Simulation summary

compound	space group	theory	result
C1 Cr2 P1 Zr1	Cmcm	r²SCAN	absorptive part of the interband relative permittivity at 3 eV 14; absorptive part of the interband relative permittivity at 5 eV 10
La3 O4 Se3 Sr1	Amm2	r²SCAN	absorptive part of the interband relative permittivity at 0.5 eV 0.14; absorptive part of the interband relative permittivity at 0.75 eV 0.22; absorptive part of the interband relative permittivity at 1 eV 4.8; absorptive part of the interband relative permittivity at 1.25 eV 11; absorptive part of the interband relative permittivity at 1.5 eV 4.8; absorptive part of the interband relative permittivity at 2 eV 2.2
C2 Ta3	P-3m1	r²SCAN	absorptive part of the interband relative permittivity at 3 eV 15; absorptive part of the interband relative permittivity at 5 eV 11
ScPd6In8	R-3	r²SCAN	absorptive part of the interband relative permittivity at 3 eV 12; absorptive part of the interband relative permittivity at 5 eV 6.6
Al1 Au1 Pd1 Zn1	P4mm	r²SCAN	absorptive part of the interband relative permittivity at 0.5 eV 62; absorptive part of the interband relative permittivity at 0.75 eV 24; absorptive part of the interband relative permittivity at 1 eV 8.3; absorptive part of the interband relative permittivity at 1.25 eV 4.9; absorptive part of the interband relative permittivity at 1.5 eV 3.6; absorptive part of the interband relative permittivity at 2 eV 4.2
nickel monoaluminide	C2/m	r²SCAN	absorptive part of the interband relative permittivity at 0.5 eV 28; absorptive part of the interband relative permittivity at 0.75 eV 25; absorptive part of the interband relative permittivity at 1 eV 36; absorptive part of the interband relative permittivity at 1.25 eV 24; absorptive part of the interband relative permittivity at 1.5 eV 16; absorptive part of the interband relative permittivity at 2 eV 11
Hf4Ru3Pd	Pmmm	r²SCAN	absorptive part of the interband relative permittivity at 3 eV 13; absorptive part of the interband relative permittivity at 5 eV 13
Ba1 S2 Se1 Ti1	C222_1	r²SCAN	absorptive part of the interband relative permittivity at 3 eV 6.4; absorptive part of the interband relative permittivity at 5 eV 5.5